r²SCAN run on Cd1 Tl1 Zr2 in Cmmm finished: elongation of the equilibrium crystal shape = 1.12, flatness of the equilibrium crystal shape = 1.02, weighted surface energy of the Wulff shape = 1.385 J/m^2, E_form (5 nm NP) = 0.073 eV atom⁻¹, equilibrium morphology sphericity = 0.93
r²SCAN run on Al1 Au1 Li1 in P6̄m2 finished: elongation of the equilibrium crystal shape = 1, flatness of the equilibrium crystal shape = 1.432, Wulff area fraction of the main facet family = 29 %, weighted surface energy of the Wulff shape = 0.72 J/m^2, E_form (5 nm NP) = -0.324 eV atom⁻¹, equilibrium morphology sphericity = 0.94